{"formula": "KC6HO4Cl2·2H2O", "sg": "P2_1/c, monoclinic", "case": "(10-1) surface, terminated by H over O (out of CO), H (out of CHO2), KHO (out of KHOCl), Cl (out of KHOCl), H, CO, CHO2, CH2OCl, C, C2O, C2O, C, CH2OCl, CO2 (out of CHO2), C (out of CO) and KHOCl", "xc": "r²SCAN+rVV10", "ESS − EV (filled surface states) [eV]": 0.14, "direction-averaged surface stress (tensile positive) [N/m]": 0.0}